InBO2 [P41, tetragonal] by r2SCAN meta-GGA -> bulk modulus 23 GPa
Cs6SnO [R3m], (10-14) surface by r2SCAN+rVV10 -> surface energy 0.19 J/m²